Simulation summary

transition-state theory on rev-vdW-DF2//r2SCAN+rVV10 (no better than guessing on published processes) gives the initial uptake of MoO2Cl2 after the inhibitor butylphosphonic acid (100 Pa; a layer with a one-molecule gap in each cell wherever it stays) on uncovered TiN(100) compared with amorphous HfO2 having an OH density of 6.7 nm⁻² (p_precursor = 10 Pa) (remark: this method missed its lab check on sticking probabilities; first steps on ideal surfaces, not a film's selectivity; one patch of a glass that a learned potential made; the limits are for a further step that takes 1 s or no time; this approach missed its lab check on selectivity; uptake on HfO2 is rough; uptake on TiN(100) is rough) a log₁₀ of uptake rate on TiN(100) over HfO2 (lower limit, 250 °C) of -7.7, a log₁₀ of uptake rate on TiN(100) over HfO2 (lower limit, 400 °C) of -6.2, a log₁₀ of uptake rate on TiN(100) over HfO2 (lower limit, 550 °C) of -5.2, a log10 of the TiN(100)/HfO2 uptake rate ratio, upper limit, at 250 °C of -3.9, a log10 of the TiN(100)/HfO2 uptake rate ratio, upper limit, at 400 °C of -3.2 and a log10 of the TiN(100)/HfO2 uptake rate ratio, upper limit, at 550 °C of -2.7.